Relaxed structures from a DFT study of Ga on Si's site next to O on C's site in SiC (P63mc)

They can include metastable forms and reference structures, such as a clean host or a free molecule. Learned potentials proposed many of the starting structures, and made any amorphous part.

A periodic cell (C199GaOSi199, charge -1), relaxed in r2SCAN:
400
Lattice="15.3894 0 0 -7.6947 13.3276 0 0 0 20.1543" pbc="T T T"
Si 3.076 0 0.001
Si 6.152 0 -0.001
Si 15.384 0.003 0.005
Si 1.531 2.664 0.007
Si 4.611 2.665 0.002
Si 3.073 5.33 0.004
Si 6.15 5.332 0.001
Si -1.542 7.995 0
Si 1.535 7.995 0.002
Si 4.613 7.996 0.002
Si 7.69 7.998 0
Si -3.081 10.661 0
Si -0.003 10.661 -0.001
Si 6.151 10.663 0
Si 9.23 10.663 0
C 3.075 0 1.886
C 15.382 0.006 1.896
C 1.526 2.663 1.9
C 4.607 2.665 1.89
C 7.682 2.666 1.883
C 10.75 2.668 1.866
C 13.833 2.666 1.881
C -0.003 5.33 1.881
C 3.07 5.329 1.892
C 6.148 5.332 1.889
C 9.224 5.333 1.884
C 12.298 5.336 1.877
C -1.543 7.994 1.888
C 1.533 7.992 1.891
C 4.611 7.996 1.89
C 7.688 7.998 1.888
C 10.765 7.999 1.885
C -3.081 10.66 1.887
C -0.005 10.659 1.887
C 3.071 10.657 1.884
C 6.15 10.663 1.888
C 9.228 10.663 1.885
C -1.544 13.326 1.886
C 1.53 13.325 1.88
C 4.607 13.315 1.866
Si -0.02 1.783 2.536
Si 3.069 1.775 2.527
Si 6.146 1.775 2.519
Si 9.217 1.774 2.51
Si 12.278 1.763 2.477
Si 1.531 4.44 2.529
Si 4.609 4.441 2.524
Si 7.685 4.442 2.518
Si 10.761 4.442 2.51
Si -1.55 4.454 2.496
Si -3.086 7.112 2.515
Si -0.005 7.102 2.526
Si 3.073 7.106 2.524
Si 6.15 7.109 2.522
Si 9.226 7.11 2.518
Si -4.623 9.776 2.519
Si -1.543 9.77 2.521
Si 1.534 9.769 2.521
Si 4.612 9.774 2.522
Si 7.689 9.777 2.521
Si -6.158 12.441 2.519
Si -3.082 12.438 2.52
Si -0.006 12.436 2.518
Si 3.068 12.434 2.512
Si 6.148 12.441 2.523
C 12.251 1.756 4.34
C 3.065 1.774 4.419
C 6.142 1.773 4.411
C 9.205 1.772 4.401
C 1.531 4.438 4.423
C 4.61 4.441 4.417
C 7.684 4.442 4.413
C 10.758 4.442 4.406
C -1.559 4.463 4.378
C -3.089 7.116 4.407
C -0.006 7.092 4.423
C 3.074 7.105 4.418
C 6.151 7.11 4.415
C 9.226 7.111 4.413
C -4.621 9.777 4.412
C -1.541 9.766 4.415
C 1.534 9.765 4.415
C 4.614 9.775 4.415
C 7.691 9.779 4.414
C -6.154 12.444 4.401
C -3.079 12.435 4.413
C -0.007 12.432 4.411
C 3.064 12.431 4.399
C 6.149 12.446 4.414
C -0.053 1.803 4.459
Si 13.736 2.694 4.91
Si 12.293 0.002 5.038
Si 4.608 2.663 5.045
Si 7.677 2.663 5.036
Si 10.738 2.656 5.021
Si 3.072 5.327 5.047
Si 6.148 5.332 5.041
Si 9.222 5.333 5.036
Si 12.294 5.344 5.024
Si -1.542 7.987 5.041
Si 1.534 7.987 5.045
Si 4.612 8 5.041
Si 7.689 8.003 5.04
Si 10.765 8.002 5.037
Si -6.159 10.67 5.04
Si -3.078 10.658 5.038
Si -0.003 10.656 5.038
Si 3.072 10.662 5.039
Si 6.152 10.673 5.042
Si -4.617 13.325 5.043
Si -1.542 13.323 5.038
Si 1.531 13.322 5.034
Si 0.002 0 5.051
Si 1.529 2.665 5.067
Si -0.013 5.308 5.056
O 13.309 2.798 6.529
C 12.269 0.014 6.894
C 1.626 2.651 6.938
C 4.642 2.664 6.931
C 7.677 2.665 6.924
C 10.695 2.667 6.913
C -0.008 5.27 6.945
C 3.083 5.33 6.933
C 6.152 5.336 6.929
C 9.219 5.338 6.925
C 12.287 5.355 6.914
C -1.536 7.976 6.929
C 1.538 7.982 6.931
C 4.618 8.003 6.929
C 7.691 8.006 6.928
C 10.769 8 6.925
C -3.069 10.65 6.927
C -6.144 10.653 6.928
C 0.001 10.652 6.927
C 3.078 10.661 6.927
C 6.159 10.679 6.928
C -7.586 13.288 6.89
C -4.579 13.316 6.93
C -1.531 13.321 6.927
C 1.525 13.325 6.922
Si 10.769 0.884 7.541
Si 12.188 3.598 7.491
Si 4.62 11.591 7.546
Si 1.574 0.875 7.551
Si 4.634 0.886 7.558
Si 7.694 0.887 7.554
Ga 13.946 0.954 7.602
Si 3.108 3.552 7.566
Si 6.157 3.556 7.558
Si 9.198 3.558 7.554
Si -1.532 6.19 7.558
Si 1.527 6.188 7.564
Si 4.615 6.226 7.559
Si 7.687 6.23 7.556
Si 10.758 6.231 7.555
Si -3.072 8.874 7.556
Si 0.003 8.873 7.556
Si 3.076 8.886 7.556
Si 6.154 8.903 7.557
Si 9.236 8.89 7.556
Si -4.605 11.544 7.556
Si -1.534 11.544 7.555
Si 1.54 11.55 7.552
Si 7.711 11.567 7.552
Si 0.096 3.462 7.672
C 10.78 0.888 9.446
C 12.342 3.542 9.389
C 1.553 0.893 9.459
C 4.628 0.889 9.457
C 7.701 0.89 9.453
C 0.06 3.575 9.55
C 3.104 3.555 9.463
C 6.167 3.557 9.456
C 9.24 3.557 9.45
C -1.524 6.212 9.456
C 1.55 6.225 9.46
C 4.623 6.225 9.456
C 7.698 6.225 9.453
C 10.779 6.218 9.45
C -3.072 8.881 9.453
C 0.005 8.883 9.454
C 3.083 8.892 9.454
C 6.16 8.894 9.454
C 9.239 8.886 9.454
C -4.608 11.549 9.455
C -1.533 11.549 9.453
C 1.543 11.552 9.451
C 4.624 11.566 9.45
C 7.705 11.558 9.455
C 13.866 0.899 9.582
Si 0.01 0.009 10.097
Si 3.084 0.002 10.077
Si 6.163 -0.001 10.076
Si 9.244 0.003 10.071
Si 12.328 0.013 10.089
Si -1.504 2.669 10.086
Si 1.574 2.668 10.108
Si 4.632 2.665 10.081
Si 7.704 2.666 10.076
Si 10.79 2.662 10.053
Si -3.063 5.322 10.057
Si 0.026 5.338 10.106
Si 3.086 5.331 10.079
Si 6.161 5.335 10.076
Si 9.238 5.332 10.073
Si -4.612 7.996 10.074
Si -1.532 7.99 10.074
Si 1.547 7.999 10.076
Si 4.622 8.003 10.075
Si 7.697 8.003 10.074
Si -6.152 10.667 10.075
Si -3.072 10.66 10.075
Si 0.007 10.662 10.073
Si 3.089 10.672 10.07
Si 6.162 10.677 10.07
C 6.163 -0.001 11.967
C 9.239 0.001 11.964
C 12.308 0 11.984
C -1.535 2.682 11.988
C 1.558 2.66 11.994
C 4.627 2.664 11.973
C 7.702 2.666 11.966
C 10.784 2.669 11.952
C -3.072 5.327 11.954
C 0.006 5.345 11.992
C 3.084 5.333 11.972
C 6.16 5.333 11.967
C 9.238 5.333 11.964
C -4.612 7.996 11.965
C -1.534 7.997 11.966
C 1.544 8 11.969
C 4.621 8 11.967
C 7.698 8 11.965
C -6.149 10.663 11.968
C -3.072 10.661 11.966
C 0.005 10.662 11.965
C 3.083 10.666 11.965
C 6.161 10.668 11.965
C -7.677 13.326 11.99
C -4.607 13.326 11.972
Si 0.007 1.779 12.604
Si 3.089 1.773 12.609
Si 6.164 1.777 12.597
Si 9.244 1.779 12.588
Si 12.321 1.781 12.598
Si -1.533 4.448 12.606
Si 1.545 4.443 12.604
Si 4.622 4.443 12.598
Si 7.699 4.444 12.593
Si 10.779 4.443 12.587
Si -3.073 7.105 12.588
Si 0.005 7.114 12.606
Si 3.083 7.11 12.597
Si 6.159 7.111 12.594
Si 9.237 7.11 12.593
Si -4.613 9.774 12.595
Si -1.534 9.773 12.594
Si 1.546 9.776 12.594
Si 4.622 9.779 12.594
Si 7.698 9.778 12.594
Si -6.146 12.44 12.606
Si -3.071 12.438 12.596
Si 0.006 12.44 12.594
Si 3.082 12.442 12.601
Si 6.161 12.445 12.599
C 0.003 1.779 14.502
C 3.085 1.775 14.504
C 6.16 1.777 14.494
C 9.238 1.779 14.487
C 12.313 1.779 14.496
C -1.537 4.449 14.502
C 1.543 4.444 14.501
C 4.62 4.443 14.495
C 7.697 4.444 14.49
C 10.775 4.444 14.487
C -3.076 7.108 14.488
C 0.003 7.114 14.5
C 3.08 7.11 14.495
C 6.158 7.11 14.492
C 9.235 7.11 14.49
C -4.614 9.774 14.492
C -1.537 9.774 14.492
C 1.542 9.775 14.492
C 4.619 9.776 14.492
C 7.697 9.776 14.492
C -6.148 12.438 14.502
C -3.074 12.438 14.494
C 0.003 12.439 14.491
C 3.077 12.438 14.497
C 6.159 12.44 14.497
Si 0.004 0.001 15.117
Si 6.159 -0.001 15.114
Si 9.235 0.001 15.113
Si 12.313 0.001 15.114
Si -1.537 2.668 15.116
Si 1.543 2.665 15.119
Si 4.621 2.665 15.119
Si 7.698 2.666 15.111
Si 10.775 2.667 15.112
Si -3.077 5.333 15.115
Si 0.002 5.334 15.119
Si 3.08 5.332 15.118
Si 6.158 5.332 15.114
Si 9.236 5.332 15.11
Si -4.615 7.997 15.111
Si -1.538 7.998 15.115
Si 1.542 8 15.117
Si 4.619 7.999 15.114
Si 7.696 7.999 15.113
Si -6.153 10.662 15.117
Si -3.075 10.662 15.114
Si 0.002 10.663 15.113
Si 3.079 10.663 15.115
Si 6.158 10.664 15.115
Si -4.612 13.326 15.121
C 0.001 0 17.007
C 3.078 0 17.01
C 6.155 0 17.004
C 9.231 0.001 17.002
C 12.311 0 17.004
C -1.54 2.667 17.006
C 1.539 2.666 17.009
C 4.617 2.667 17.008
C 7.693 2.666 17.001
C 10.77 2.667 17.001
C 0 5.332 17.008
C 3.078 5.331 17.008
C 6.155 5.332 17.004
C 9.232 5.333 17
C 12.309 5.333 17.004
C -4.618 7.997 17.002
C -1.541 7.997 17.005
C 1.539 7.997 17.006
C 4.617 7.997 17.005
C 7.694 7.998 17.003
C -6.156 10.662 17.007
C -3.078 10.662 17.005
C -0.001 10.662 17.003
C 3.077 10.661 17.004
C 6.156 10.662 17.004
Si 1.538 0.889 17.639
Si 4.617 0.889 17.637
Si 7.693 0.889 17.633
Si 10.77 0.889 17.63
Si 13.85 0.889 17.634
Si -0.001 3.554 17.636
Si 3.076 3.554 17.639
Si 6.154 3.555 17.635
Si 9.23 3.556 17.629
Si 12.309 3.555 17.632
Si -1.541 6.22 17.634
Si 1.539 6.22 17.636
Si 4.616 6.22 17.636
Si 7.693 6.221 17.633
Si 10.769 6.221 17.632
Si -3.079 8.885 17.635
Si -0.001 8.885 17.635
Si 3.077 8.885 17.636
Si 6.155 8.886 17.635
Si 9.232 8.885 17.634
Si 4.616 11.549 17.632
Si -4.617 11.55 17.637
Si -1.54 11.55 17.634
Si 1.538 11.551 17.633
Si 7.694 11.552 17.637
C 1.535 0.889 19.534
C 4.614 0.889 19.531
C 7.69 0.889 19.527
C 10.767 0.888 19.523
C 13.846 0.887 19.527
C -0.004 3.553 19.531
C 3.072 3.553 19.536
C 6.149 3.555 19.529
C 9.224 3.557 19.522
C 12.305 3.555 19.525
C -1.543 6.219 19.529
C 1.537 6.219 19.53
C 4.612 6.219 19.532
C 7.689 6.221 19.529
C 10.765 6.222 19.526
C -3.081 8.884 19.53
C -0.003 8.884 19.53
C 3.074 8.883 19.53
C 6.152 8.885 19.531
C 9.229 8.886 19.529
C -1.542 11.55 19.529
C 1.535 11.549 19.527
C 4.613 11.545 19.523
C -4.619 11.55 19.531
C 7.691 11.553 19.533
Si 9.228 -0.001 20.149
Si 10.761 2.667 20.14
Si 13.844 2.665 20.148
Si 12.303 5.333 20.146
Si 4.611 13.321 20.142
Si 7.687 2.667 20.15
Si -0.002 5.331 20.151
Si 9.226 5.332 20.15
Si 10.767 7.998 20.152
Si 3.074 10.659 20.152
